r2SCAN predicts that HfRh₄Zn₃ in R-3m has a reflectance (450 nm) of 47 %, a reflectance (550 nm) of 51 %, a reflectance (633 nm) of 52 % and a reflectance (650 nm) of 51 %. r2SCAN predicts that FePdAu in I4mm has a reflectance (450 nm) of 55 %, a reflectance (550 nm) of 59 %, a reflectance (633 nm) of 60 % and a reflectance (650 nm) of 61 %. r2SCAN gives Mg5ZnIn6 in Immm a reflectance (450 nm) of 86 %, a reflectance (550 nm) of 85 %, a reflectance (633 nm) of 83 % and a reflectance (650 nm) of 83 %. r2SCAN gives Zr5Si3Sb in P63/mcm a reflectance (450 nm) of 46 %, a reflectance (550 nm) of 48 %, a reflectance (633 nm) of 55 % and a reflectance (650 nm) of 56 %.